Computed values

* Sr5Si3 on SiGe(001): r²SCAN with HSE06 band edges electron barrier 0.13 eV, hole barrier 0.90 eV
* I4/mmm In(101) on P-3m1 Ag2BaS2(0001): r²SCAN+rVV10 with HSE06 band edges (remark: this method failed a lab check: a barrier's change between two metals on one substrate) electron barrier 0.50 eV, hole barrier 1.49 eV
* CaPb3/ZnSe(001) interface: r2SCAN meta-GGA interface energy -0.54 J/m²
* amorphous SiO2/largely crystalline HfO2 with an oxide layer of 50% B and 50% Pa, at 3.6×10¹⁴ cations/cm²: r²SCAN with HSE06's opening (remark: a learned potential made the glass; this method failed its lab check) calculated slab gap 4.313 eV
* InxGa1−xAs (x = 0.75)/In0.5Al0.5As0.625Sb0.375 heterojunction, strained to GaSb (110): HSE06 with spin–orbit coupling electron barrier from the first layer into the second 0.788 eV, hole barrier from the first layer into the second -0.019 eV, calculated first layer's gap 0.118 eV, calculated second layer's gap 0.886 eV
* P4/ncc Sr3SiO5(110) on P63/mmc MoS2(0001): r²SCAN+rVV10 with HSE06 band edges valence offset (film less substrate) 0.10 eV, conduction offset (film less substrate) 4.26 eV
* monolayer MgPSe3 stacked on monolayer SiH: r²SCAN+rVV10 with HSE06 band edges (remark: this method failed a lab check: barrier for holes) hole barrier from the lower sheet into the upper 1.036 eV
* zinc-blende AlSb(100) on zinc-blende ZnTe(100), coincidence cell 2: r²SCAN+rVV10 valence offset (film less substrate) 0.03 eV